DFT results

At the r²SCAN level, trigonal MgHg₅S₂Te₄ (P3m1) (remark: without LO-TO splitting) shows a maximum zone-center phonon frequency (no LO-TO splitting) of 272 cm⁻¹.

According to evGW@r²SCAN, monoclinic C₁₀H₈BrN₃O₂ (P2₁/m) (under biaxial strain of -2% in the (001) plane) has a calculated band gap of 5.52 eV.

According to SCAN+rVV10, hexagonal Sc₃GeN₂ (P6₃/mmc) (at 3 GPa) has a calculated band gap of 0.00 eV.

According to LDA, rhombohedral CsReCl₆ (R3̄m) (at 3 GPa) has an electronic DOS in a window of about ±0.2 eV centered on the Fermi energy of 0.620 states/eV per atom, a spin polarisation near the Fermi level of 66.47 % and a maximum atom-resolved spin moment of 1.417 μB.

According to r²SCAN+rVV10, PoBiBr (P3m1) (+3% uniaxial strain along [11-20], other dimensions held) has an electron band mass of 0.14 m₀.

According to OFR2, tetragonal YCo₂Si₂ (I4/mmm) (at 20 GPa) has an electronic DOS in a window of about ±0.2 eV centered on the Fermi energy of 0.455 states/eV per atom.

According to MS2, Ba2Al2O5 (P4/mmm) has a calculated lowest direct bandgap of 1.285 eV.

According to DD-r²SCANH, tetragonal Mg₂ZrTiO₆ (P4/mmm) has a calculated lowest direct bandgap of 3.032 eV.

At the PET-OMat-S (machine-learned potential) level, trigonal GaAl₆BN₈ (P3m1) shows a softest optical mode frequency at q = 0 (negative if unstable) of 84.36 cm⁻¹.

According to PBEsol, cubic CaH₂ (Fm3̄m) has an E_form of -0.58 eV per atom. In the lab, CaH2 (Pnma) shows a formation enthalpy of -186.2 kJ/mol (298 K).

At the BLYP level, monoclinic WPt₂Se₄STe (Cm) (remark: doubtful: it includes the strain energy of another functional's geometry) shows an E_form of -0.16 eV per atom.

At the r²SCAN level, InGa2Al3P6 (R3) shows a K_0 of 86 GPa.

According to r²SCAN, trigonal Hf₃Zr₆Ti₃Fe₂Se₄ (P31m) (at 1.5 GPa) has a cell volume per atom of 18.1 Å3/atom.

According to PBEsol, tetragonal Ba₄PBiO (I4mm) has a hole effective mass (harmonic mean over directions) of 0.222 m₀.

According to r²SCAN, Ag2MnGaSe4 (Fmm2) (remark: doubtful: it includes the strain energy of another functional's geometry) has a total energy with respect to the I4̄-ordered phase of 9.913 meV atom⁻¹.

According to OFR2, orthorhombic CH₄N₂Te (Pnma) (remark: doubtful) has a hole effective mass (harmonic mean over directions) of 2.379 m₀.